First-principles data

Q: What does ωB97X-D3(BJ) give for the gas-phase oxidative insertion of Rh(Me-amd)(CO) into HF to form RhH(Me-amd)F(CO) (Me-amd: N,N'-dimethylacetamidinate)?
A: The Hirshfeld partial charge on Rh in the reaction product is 0.45 e.